Simulation summary

ilmenite-type MgGeO3 / DFT-LDA (remark: doubtful: it includes the strain energy of another functional's geometry) / enthalpy of formation: -2.50 eV/atom [observed: MgGeO3 (phase not stated): formation enthalpy -1208.3 kJ/mol (298 K)]
tetragonal K2HfBrI5 (I4mm) / rev-vdW-DF2 (remark: doubtful: it includes the strain energy of another functional's geometry) / enthalpy of formation: -1.54 eV/atom
hexagonal MoSi2C3 (P63mc) / DFT (PBEsol) / enthalpy of formation: 0.10 eV/atom
tetragonal Ag2ScInS4 (I-4) / r2SCAN meta-GGA / enthalpy of formation: -0.95 eV/atom